Task: estimate the r²SCAN+rVV10 with HSE06 band edges result for a hexagonal Zr (0001) contact to cubic CdS (111)A, lattice match 2 (remark: this method failed a lab check: a barrier's change between two metals on one substrate).
Answer: n-type SBH 0.373 eV and p-type SBH 1.74 eV

Q: What does r²SCAN+rVV10 with HSE06 band edges give for Pnma Co2Si(001) on C2/m HgCdO2(11-1) (remark: this method failed a lab check: a barrier's change between two metals on one substrate)?
A: The n-type SBH is 0.185 eV and the p-type SBH is 1.67 eV.

Q: What does r²SCAN+rVV10 with HSE06 band edges give for Im-3m Cr(100) on P213 RuSi(100) (remark: this method failed a lab check: a barrier's change between two metals on one substrate)?
A: The n-type SBH is 0.445 eV and the p-type SBH is 0.252 eV.

Task: estimate the r²SCAN+rVV10 with HSE06 band edges result for a monoclinic Ni3Sn4 (100) contact to tetragonal SrO2 (001) (remark: this method failed a lab check: a barrier's change between two metals on one substrate).
Answer: n-type SBH 2.56 eV and p-type SBH 2.15 eV

Q: What does r²SCAN+rVV10 with HSE06 band edges give for Pm-3n Nb3Sn(110) on Pnnm FeP2(010) (remark: this method failed a lab check: a barrier's change between two metals on one substrate)?
A: The n-type SBH is 0.330 eV and the p-type SBH is 1.28 eV.

Q: What does r²SCAN+rVV10 with HSE06 band edges give for Pm-3m ScPt(111) on Fm-3m Rb2O(111) (remark: this method failed a lab check: a barrier's change between two metals on one substrate)?
A: The n-type SBH is -0.0829 eV and the p-type SBH is 2.83 eV.

Q: What does r²SCAN+rVV10 with HSE06 band edges give for a fcc Cu (110) contact to rhombohedral IrF3 (10-14), lattice match 2 (remark: this method failed a lab check: a barrier's change between two metals on one substrate)?
A: The n-type SBH is 2.35 eV and the p-type SBH is 0.881 eV.

Q: What does r²SCAN+rVV10 with HSE06 band edges give for Fm-3m Pt(100) on P63/m Si3N4(10-10), fit 3 (remark: this method failed a lab check: a barrier's change between two metals on one substrate)?
A: The n-type SBH is 3.93 eV and the p-type SBH is 1.86 eV.

Task: estimate the r²SCAN with HSE06 band edges result for HfGe2 on CdSe(10-10) (remark: this method failed a lab check: a barrier's change between two contacts on one III–V crystal; this method failed a lab check: a barrier's change between two nitrides or other such compounds on Si or Ge).
Answer: n-type SBH -0.477 eV and p-type SBH 1.89 eV

Q: What does r²SCAN with HSE06 band edges give for Tb on AlGaSb2(001) (remark: this method failed a lab check: a barrier's change between two contacts on one III–V crystal; this method failed a lab check: a barrier's change between two nitrides or other such compounds on Si or Ge; 4f levels left out)?
A: The n-type SBH is -0.106 eV and the p-type SBH is 0.953 eV.

Q: What does r²SCAN+rVV10 with HSE06 band edges give for a tetragonal ZrS (001) contact to cubic SrO (100), lattice match 2 (remark: this method failed a lab check: a barrier's change between two metals on one substrate)?
A: The n-type SBH is 2.75 eV and the p-type SBH is 2.02 eV.

Q: What does r²SCAN+rVV10 with HSE06 band edges give for a hexagonal MnSb (10-11) contact to hexagonal SrIn2P2 (0001), lattice match 2 (remark: this method failed a lab check: a barrier's change between two metals on one substrate)?
A: The n-type SBH is 0.792 eV and the p-type SBH is 0.210 eV.

Task: estimate the r²SCAN+rVV10 with HSE06 band edges result for Pm-3m CoAl(100) on C2/m Gd3BiO3(100) (remark: this method failed a lab check: a barrier's change between two metals on one substrate; 4f levels left out).
Answer: n-type SBH 0.908 eV and p-type SBH -0.287 eV

Task: estimate the r²SCAN+rVV10 with HSE06 band edges result for a tetragonal TiAl (101) contact to fergusonite GdNbO4 (22-1) (remark: this method failed a lab check: a barrier's change between two metals on one substrate; 4f levels left out).
Answer: n-type SBH 1.12 eV and p-type SBH 4.07 eV

Task: estimate the r²SCAN+rVV10 with HSE06 band edges result for Fm-3m Al(100) on P21/c ZrO2(110), fit 2 (remark: this method failed a lab check: a barrier's change between two metals on one substrate).
Answer: n-type SBH 0.915 eV and p-type SBH 4.29 eV
When Al on ZrO2 is measured, the Schottky barrier for electrons is 2.7 eV (ALD film on (100) Si, internal photoemission).

Q: What does r²SCAN+rVV10 with HSE06 band edges give for a fcc Ag (100) contact to orthorhombic Ba5Sb4 (100) (remark: this method failed a lab check: a barrier's change between two metals on one substrate)?
A: The n-type SBH is 0.208 eV and the p-type SBH is 0.505 eV.

Q: What does r²SCAN+rVV10 with HSE06 band edges give for WSe2 monolayer contacted by NbC (100) (remark: this method failed a lab check: a barrier's change between two contacts, against spectra)?
A: The n-type SBH is 0.361 eV and the p-type SBH is 1.39 eV.

Task: estimate the r²SCAN+rVV10 with HSE06 band edges result for a tetragonal NbP (001) contact to rhombohedral CaGa2As2 (11-20) (remark: this method failed a lab check: a barrier's change between two metals on one substrate).
Answer: n-type SBH 0.752 eV and p-type SBH -0.349 eV

Task: estimate the r²SCAN+rVV10 with HSE06 band edges result for Cmcm Y3Ge4(001) on Pmc21 AlInN2(010) [wurtzite (10-10)] (remark: this method failed a lab check: a barrier's change between two metals on one substrate).
Answer: n-type SBH 0.505 eV and p-type SBH 2.01 eV

Task: estimate the r²SCAN+rVV10 with HSE06 band edges result for a trigonal TiTe2 (0001) contact to orthorhombic Ag2BaSnSe4 (001) (remark: this method failed a lab check: a barrier's change between two metals on one substrate).
Answer: n-type SBH 0.784 eV and p-type SBH 0.0891 eV

Task: estimate the r²SCAN+rVV10 with HSE06 band edges result for ZrS3 monolayer contacted by TiSe2 (remark: this method failed a lab check: a barrier's change between two contacts, against spectra).
Answer: n-type SBH 0.789 eV and p-type SBH 1.24 eV

Q: What does r²SCAN+rVV10 with HSE06 band edges give for Fm-3m Au(110) on Fm-3m SrF2(111), fit 3 (remark: this method failed a lab check: a barrier's change between two metals on one substrate)?
A: The n-type SBH is 4.03 eV and the p-type SBH is 5.04 eV.

Task: estimate the r²SCAN with HSE06 band edges result for Al/AlSb (110) (remark: this method failed a lab check: a barrier's change between two contacts on one III–V crystal; this method failed a lab check: a barrier's change between two nitrides or other such compounds on Si or Ge).
Answer: n-type SBH 0.896 eV and p-type SBH 0.675 eV

Task: estimate the r²SCAN+rVV10 with HSE06 band edges result for GeS monolayer contacted by TiN (110) (remark: the sheet didn't stay whole; this method failed a lab check: a barrier's change between two contacts, against spectra).
Answer: n-type SBH 1.41 eV and p-type SBH 0.990 eV